First-principles data

r2SCAN+D3(BJ) predicts that the (010) face of Ga₂Si₂O₇ (P2₁/c) (film 4.7 angstroms in thickness) has an ionization potential (IP) of 7.8 eV.